At the B3LYP-D4/C-PCM level, hydrolysis of the Ga–As bond in the GaAs cluster model GaCl$_{2}$(H$_{2}$O)-AsH$_{2}$ by H2O in aqueous solution (hydrolytic cleavage in neat water with 3 additional explicit waters) (remark: this method missed its lab check; the metal has fewer neighbors than in many solids, so may react far more easily than its film; the metal may hold too few waters; ωB97M-V's barriers on metals are below measured ones) shows a Gibbs energy rise at 25 °C (between the two points that set ωB97M-V's barrier) of 58.6 kJ/mol.

According to r2SCAN+rVV10, the reaction O-H* + CoCp2 → O-Co(C5H5)* + CpH (CoCp2 = bis(cyclopentadienyl)cobalt) at a full inhibitor layer of acetic acid (bound by AcOH + OH* → C2H3O2* + H2O; 0.7 per nm²) on methylated amorphous SiO$_{2}$ with 2.8 × 10¹⁴ Si-CH$_{3}$/cm² and 1.4 × 10¹⁴ OH/cm² (SiOCH model) (lateral cell area: 1.45 nm²) (remark: not checked against measurements; from a constrained structure, not a true saddle; one patch of a glass that a learned potential made; the slab may have a lower form; the true top may be higher) has a transition-state energy (relative to the separated reactants) of 1.07 eV, an activation barrier (from the adsorbed state) of 1.66 eV and a shift of the transition-state energy by the inhibitor (inhibited less uninhibited surface, each at its best site) of 0.56 eV.

According to r2SCAN+rVV10, an antiparallel bilayer of GaSe-type AlS on H-MoTe2 with its upper layer shifted 5/12 of the cell's long diagonal from AbA AccA stacking (sites lettered from the bottom, anions in capitals, strained to a common lattice, AbA BaaB is at 1/3) (remark: not checked against measurements) has an energy relative to AbA BaaB stacking of 8.56 meV per unit cell, an interlayer spacing between the facing atomic planes of 3.509 Å and an electrostatic potential step (vacuum above minus below) of 63.3 mV.

According to r2SCAN+rVV10, a loss peak (mostly the symmetric Si-H stretch of SiH2 bonded to two Si) in the infrared difference spectrum (after less before, reacting groups only, field normal to the surface, 20 cm-1 line width) of the step SiH2* → Si* + H2(g) (bridging the two atoms of one dimer (Si and Si)) on otherwise bare Si(001)-2×1 (lateral cell size 2.4 nm²) (remark: the product may have lower forms) has a harmonic wavenumber of 2199 cm-1.

At the ωB97M-V//ωB97X-D3(BJ) level, the gas-phase dissociative electron attachment e⁻ + InMe2(NCO) → InMe(NCO) + CH3⁻ (remark: not checked against measurements) shows a thermochemical threshold energy at 0 K of 2.67 eV.

According to r2SCAN+rVV10//rev-vdW-DF2, the NH$_{3}$ + O → NH$_{2}$ + OH reaction with all species adsorbed on Al/Ir-terminated IrAl(110) (remark: the same calculation in rev-vdW-DF2 missed its lab check; the saddle has no imaginary mode on a rigid slab) has an activation barrier from the separately adsorbed reactants of 0.96 eV.

According to r2SCAN-D4//PBE0-D3(BJ), the gas-phase reaction Li(thd) → Li + thd (thd: 2,2,6,6-tetramethyl-3,5-heptanedionato) (remark: not checked against measurements) has a bond dissociation enthalpy at 298 K of 475.6 kJ/mol.

According to PBEsol on r2SCAN+rVV10 geometries, perovskite-phase NaTaO$_{3}$ (0% biaxial strain in the (001) film plane, Pnma symmetry, axes of the pseudocubic cell with a ≤ b) (remark: not checked against measurements) has a mean Born effective charge of O along a of -3.13 e, a mean Born effective charge of O along b of -3.12 e and a mean Born effective charge of O along c of -3.12 e.

At the r2SCAN+rVV10 level, GaN:Y (4.17 cat%), layered hexagonal structure with the layers fixed flat (zero external stress, random alloy modelled by one Ga$_{46}$Y$_{2}$N$_{48}$ SQS) shows a volume per cation site of 22.62 Å³ and a c/a ratio of 1.412.

At the r²SCAN level, substitutional Hf (HfC) in diamond (C) (spin-polarized, total moment 1 μB at charge state +1 and 0 μB at charge state 0) (remark: such energies were too low in their lab check) shows a vertical emission energy if radiative (electron capture at charge +1) of 3.93 eV and a vertical photoionization energy (hole release from charge +1) of 0.42 eV.

According to harmonic transition-state theory on r2SCAN+rVV10//rev-vdW-DF2, the reaction SiClN(C(CH3)(NCH(CH3)2))(CH(CH3)2)* → iPr-amd* + SiCl* on Ni-terminated δ-Ni2Si(100) (axes b < a < c) (iPr-amd: N,N'-diisopropylacetamidinate) (remark: the same calculation in rev-vdW-DF2 missed its lab check on barriers) has a log10 of the forward rate constant in s⁻¹ (200 °C) of 3.7, a log10 of the forward rate constant in s⁻¹ (300 °C) of 5.2, a log10 of the forward rate constant in s⁻¹ (400 °C) of 6.3 and a log10 of the backward rate constant in s⁻¹ (300 °C, per site at unit coverages) of 7.8.

At the a mean-field microkinetic model on rev-vdW-DF2 (worse than guessing on published processes) level, the NiSi thermal ALD recipe (dose 1: Ni(Me-amd)2, dose 2: SiH$_{3}$CH$_{3}$, substrate: Ni/Si-terminated NiSi(111)) (doses: 10 Pa for 2 s then 100 Pa for 10 s, with 5 s purges, Me-amd: N,N'-dimethylacetamidinate) (remark: this model missed its lab check; growth from the precursor alone may be false; the precursor already loosens a ligand as it lands; the model has no sink for the precursor's carbon, so any that stays limits growth; no growth of NiSi, with solid C favoured; that may be false, as this functional puts deposition too far uphill) shows a net Ni growth per cycle (100 °C) of 0.00 atoms/nm² and a net Si growth per cycle (100 °C) of 0.00 atoms/nm².

According to rev-vdW-DF2 on r2SCAN+rVV10 geometries, one Li atom on free-standing pristine monolayer 1T-TiS2 (remark: not checked against measurements) has a barrier to pass through the sheet from where it lands of 3.05 eV.

According to r²SCAN, wurtzite Al0.75Sc0.25N with Ti on 18.8% of the cation sites and compensating vacancies on 6.25% of the cation sites (stress-free, one quasi-random Al24Sc12Ti9N48 cell, single domain) (remark: the same calculation in r2SCAN+rVV10 missed its lab check) has a piezoelectric constant d33 of 58.6 pm/V, a piezoelectric constant d31 of -18.4 pm/V, a piezoelectric constant d15 of -1.0 pm/V and a piezoelectric constant d33,f of a clamped film (along c) of 24.57 pm/V.

At the r2SCAN+rVV10 level, initially bare bixbyite Y2O3(111), after adsorbing 0.5 HF per nm² (1.94 nm² cell) (remark: from a provisional projection) shows a mean H-O ICOHP (added H bonded to 1 O) of -9.36 eV and a mean H-O bond order ICOBI (added H bonded to 1 O) of 0.82.

At the binary-encounter-Bethe (BEB) theory on Hartree-Fock orbitals with an ωB97M-V threshold level, gaseous Ti(NHMe)(OMe)3 (name: trimethoxo(methylamido)titanium) (remark: not checked against measurements; Hartree-Fock's electronic state may differ from DFT's) shows a total electron-impact ionization cross section at 10 eV of 0.249 Å², a total electron-impact ionization cross section at 12 eV of 0.612 Å², a total electron-impact ionization cross section at 15 eV of 2.21 Å², a total electron-impact ionization cross section at 20 eV of 6.18 Å², a total electron-impact ionization cross section at 30 eV of 12.9 Å² and a total electron-impact ionization cross section at 50 eV of 19.0 Å².

At the r²SCAN level, an H atom (neighbours Zn at 1.69 Å (which has 3 O), In at 1.95 Å (4 O); nearest O at 2.68 and 2.75 Å) at an O vacancy holding one H (charge +1; as H on metal; the missing O was bonded to 3 In and 1 Zn; nearest metals Zn at 1.8 Å, In at 2.2 Å, In at 2.4 Å, In at 2.6 Å and In at 3.2 Å) in amorphous phase of In-Ga-Zn-O with 2:1:2 cation stoichiometry (remark: such values missed their lab check, which had only other elements; a learned potential made the glass) shows a quadrupole coupling C_Q of ²H of -0.038 MHz and a field-gradient asymmetry η of 0.87.

At the RPBE//r2SCAN+rVV10 level, the reaction Si2H6(g) → Si2H5* + H* (dissociative adsorption; Si2H5 goes to the Si atom and H to the As atom) at the two atoms of one dimer (bare Si and bare As) on clean Si(001)-(2×1) surface (2.36 nm² slab cell) (remark: not checked against measurements; its electronic state is in doubt) shows a reaction energy (from the separated reactants to the product) of -0.39 eV.

At the r2SCAN ΔSCF on HSE06 geometries level, an O atom (bonded to 2 Si at 1.61 to 1.67 Å with an angle of 141°; 3.3 Å from the defect's centre; 0.6 Å into the amorphous SiO2 from the Si/SiO2 interface at the channel's lower face) at a Si dangling bond (backed by three Si, a centre of the Pb family) (charge -1; 0.6 Å into the Si from the Si/SiO2 interface at the channel's lower face) in a stack of HfO$_{2}$/SiO$_{2}$ gate stack on Si(110) (remark: atoms' shifts narrowly missed their lab check; one small model of the interface) shows a core-level O 1s binding-energy shift (relative to the mean line inside the amorphous SiO2 on the channel's upper face without the defect) of -1.25 eV.

According to r2SCAN+rVV10 on r2SCAN geometries, an Au atom inserted into amorphous As$_{2}$Se$_{3}$ (average of the lowest-energy sites of the cells) (remark: not checked against measurements; a learned potential made the glass; the guest binds to a flaw of the glass in some cells; a charge between them is left out, as it didn't stay on the guest; inside a band) has a transition level above valence band (+3/+1) of -0.16 eV.

At the r2SCAN+rVV10 level, an isolated In adatom on the bare TiN(100) surface (before reaction with the surface) (remark: this method missed its lab check) shows a binding energy against the free atom (positive if bound) of 1.92 eV.

At the r2SCAN+rVV10//rev-vdW-DF2 level, adsorbed SiH$_{3}$N(CH$_{3}$)$_{2}$ on tetragonal MoSi$_{2}$(112) (Si termination, 12.1 O/nm² preadsorbed) (simulation cell of 1.24 nm² in the surface plane) (remark: the same calculation in rev-vdW-DF2 missed its lab check on clean surfaces; the surface itself rearranges; the layer has a lower arrangement that the search missed; may include a further rebuilding of the surface) shows an adsorption energy (negative if bound) of -1.56 eV and a change in adsorption energy from the clean surface (positive if weaker) of -0.18 eV.

At the ωB97M-V//ωB97X-D3(BJ) level, the gas-phase H-loss channel [ReH$_{2}$]⁺ → [ReH]⁺ + H (remark: not checked against measurements) shows a dissociation energy at 0 K of 2.52 eV.

At the ωB97M-V/SMD//B3LYP-D4 with no outer waters level, [TeCl$_{5}$]− in water (distorted square-based pyramidal, singlet spin state) shows an intrinsic atomic orbital charge on Te of 1.57 e and a mean intrinsic atomic orbital charge per Cl ligand of -0.51 e.

According to ωB97M-V//ωB97X-D3(BJ), the SiF$_{3}$ + Cl⁺ dissociation channel of isolated SiF$_{3}$Cl⁺ (remark: not checked against measurements) has a dissociation energy at 0 K of 5.52 eV.

At the PBE0-D3(BJ)//ωB97X-D3(BJ) level, the gas-phase dissociation IrOBr2 → IrOBr + Br (remark: not checked against measurements; includes a large, rough spin-orbit shift) shows a bond dissociation energy at 0 K of 2.80 eV.

At the r2SCAN+rVV10 level, a single Au adatom on Ru(0001), with a quarter layer of O in hcp hollows (2×2) (before reaction with the surface) (remark: this method missed its lab check; the slab's magnetism may be an artefact) shows a binding energy against the free atom (positive if bound) of 3.22 eV.

At the harmonic transition-state theory on RPBE//rev-vdW-DF2 level, the reaction chain-C6* → CCCCC* + C* on Si-terminated NbSi2(10-12) (chain-C6: a chain of bare carbon atoms) (remark: the surface itself rearranges) shows a log10 of the forward rate constant in s⁻¹ (200 °C) of -6.6, a log10 of the forward rate constant in s⁻¹ (300 °C) of -3.0, a log10 of the forward rate constant in s⁻¹ (400 °C) of -0.5 and a log10 of the backward rate constant in s⁻¹ (300 °C, per site at unit coverages) of 2.1.

According to harmonic transition-state theory on RPBE//rev-vdW-DF2, the surface reaction cyclo[CH(SiCl)CHCHCHCH]* → (C5H5)* + SiCl* over the Si-terminated (111) plane of CoSi$_{2}$ has a log10 of the forward rate constant in s⁻¹ (200 °C) of 4.3, a log10 of the forward rate constant in s⁻¹ (300 °C) of 5.9, a log10 of the forward rate constant in s⁻¹ (400 °C) of 7.1 and a log10 of the backward rate constant in s⁻¹ (300 °C, per site at unit coverages) of 2.9.

According to DD-PBE0, one added water molecule (whole or as two hydroxyls) in amorphous In-Zn oxide (In:Zn = 1:1) (at a site beside a void where it rests at charge 0 as two hydroxyls, with O bonded to In at 2.12 Å, Zn at 2.16 Å, Zn at 2.29 Å, and O bonded to Zn at 2.04 Å, In at 2.29 Å, In at 2.33 Å, Fermi level at the conduction band minimum, against water vapour) (remark: a learned potential made the glass; not checked against measurements, and a related check on crystals missed; without dispersion; one site in one model; includes a lasting rearrangement of the glass) has a formation energy (charge 0) of -0.61 eV.

At the r2SCAN+rVV10 level, layered h-Al$_{0.75}$Sc$_{0.25}$N (constrained flat) doped with 2.08 cat.% Mg and with O on 2.08% of the anion sites (zero external stress, random alloy modelled by one Al$_{35}$Sc$_{12}$MgN$_{47}$O SQS) shows a mean Bader charge of Al of 2.52 e, a mean Bader charge of Sc of 1.88 e, a mean Bader charge of Mg of 1.71 e, a mean Bader charge of N of -2.35 e and a mean Bader charge of O of -1.65 e.

At the ωB97X-D3(BJ) level, the gas-phase oxidative addition Ir(acac) + CH3OH → IrH(CH3O)(acac) (acac: acetylacetonate) shows a reaction entropy at 298 K and 1 bar of -160.7 J/(mol K) and a zero-point contribution to the reaction enthalpy of -2.9 kJ/mol.